GW (G₀W₀@r2SCAN) gives orthorhombic Ga4SnO7 (Pmn21) a calculated minimum direct band gap of 5.29 eV, a quasiparticle weight at the valence band maximum of 0.78, a Z_CBM of 0.83, a calculated Eg (with SOC) of 4.89 eV and a calculated min. direct gap (incl. SOC) of 5.28 eV. HSE06 predicts that trigonal Fr3KTe2O8 (P-3m1) has a calculated minimum direct band gap of 4.73 eV, a calculated Eg (with SOC) of 4.62 eV and a calculated min. direct gap (incl. SOC) of 4.62 eV.